Computed values

Sn2Ni3Sb (space group Cmcm) by PBEsol => ΔEf -0.3 eV/atom
Cu7Ru2 (space group Immm) by PBEsol => ΔEf 0.1 eV/atom
PdAgGa2 (space group P4/mmm) by PBEsol => ΔEf -0.3 eV/atom
Cd4ZnS5 (space group I-4m2) by PBEsol => ΔEf -0.6 eV/atom
Al4Co5Ge (space group P4/mmm) by PET-OMat-S (machine-learned potential) => ΔEf -0.5 eV/atom
Ba2Ag3Se2S2 (space group I4/mmm) by HSE06 (remark: doubtful: it includes the strain energy of another functional's geometry) => ΔEf -1.1 eV/atom
Sn3Se4Te2 (space group P-6m2) by rSCAN (remark: doubtful: it includes the strain energy of another functional's geometry) => ΔEf -0.1 eV/atom
AlGa3NSb3 (space group Pmm2) by r2SCAN => ΔEf -0.1 eV/atom
ordered Mg0.25Cd0.25Zn0.5O (space group R3m) by MACE-MPA-0 (machine-learned potential) => ΔEf -1.7 eV/atom
Zn5Ag (space group Cmmm) by HSE06 => ΔEf 0.0 eV/atom
Zr5NbC2As2 (space group Amm2) by PBEsol => ΔEf -1.0 eV/atom
PbSrTeO6 (space group P312) by r2SCAN => ΔEf -1.7 eV/atom
tetramanganese nitride (Mn4N) (space group Pm-3m) by PBEsol (remark: doubtful) => ΔEf -0.3 eV/atom [experiment: formation enthalpy = -30.3 kcal/mol (ε, 298.15 K, combustion calorimetry)]
BiAg2SrBaSb (space group Imm2) by SevenNet-0 (machine-learned potential) => ΔEf -0.7 eV/atom
Sc3BP4 (space group R3m) by PBEsol => ΔEf -0.5 eV/atom
Au5Cd (space group P-62m) by r2SCAN => ΔEf -0.1 eV/atom